Calculations on the Ti(0001)/SrF2(111) interface with r2SCAN+rVV10 with HSE06 band edges yield a Schottky barrier to the conduction band of 1.82 eV. Calculations on Fm-3m K2O(111) covered by P6_3/mmc Ti2InN(0001) with r2SCAN+rVV10 with HSE06 band edges (remark: this method failed a lab check: a barrier's change between two metals on one substrate) yield a Schottky barrier to the conduction band of 2.56 eV and a Schottky barrier to the valence band of 0.654 eV.